First-principles data

Task: estimate the HSE06 on r2SCAN geometries result for an O atom (bonded to 3 Ga; 2.99 Å from the defect) at an O vacancy with one H 4.2 Å away (charge -1; as H on metal; the missing O was bonded to 2 In, 1 Ga and 1 Zn; the metals nearest to the vacant site are In at 1.6 Å, In at 2.0 Å, Zn at 2.2 Å, Ga at 3.3 Å and Ga at 3.4 Å) in InGaZnO4 with an amorphous structure (remark: such values missed their lab check; a learned potential made the glass; metals trap two of the electrons, and in HSE06 such forms are almost never as stable as charge +1).
Answer: NQCC C_Q for ¹⁷O 5.99 MHz

Task: estimate the binary-encounter-Bethe (BEB) theory on G0W0 levels//ωB97X-D3(BJ) result for gaseous TiCp(NH2) (name: amido(cyclopentadienyl)titanium) (remark: not checked against measurements).
Answer: total ionization cross section at an incident electron energy of 8 eV 0.309 Å², total ionization cross section at an incident electron energy of 10 eV 1.17 Å², total ionization cross section at an incident electron energy of 12 eV 2.47 Å², total ionization cross section at an incident electron energy of 15 eV 4.78 Å², total ionization cross section at an incident electron energy of 20 eV 8.87 Å² and total ionization cross section at an incident electron energy of 30 eV 14.5 Å²

Task: estimate the optB88-vdW//rev-vdW-DF2 result for SiH2CH3* on Co/Si-terminated CoSi(100) bearing 3.2 pre-adsorbed N,N′-dimethylacetamidinate (Me-amd) ligands per nm² (1.56 nm² cell, Me-amd: N,N'-dimethylacetamidinate) (remark: the same calculation in rev-vdW-DF2 missed its lab check on clean surfaces; the layer has a lower arrangement that the search missed).
Answer: formation energy w.r.t. CH4(g) + SiH4(g) + H2(g) -0.12 eV

Q: What does r2SCAN-D4/SMD//B3LYP-D4 give for neutral Ge–O bond hydrolysis in Ge(OH)3–OGe(OH)3 (GeO2 cluster model) in water (neat H₂O, 2 added explicit H₂O, associative route other than the lowest-lying one located) (remark: this method missed its lab check)?
A: The overall free-energy barrier ΔG‡ (25 °C, largest climb from the reactants or any earlier minimum) is 44.4 kJ mol⁻¹.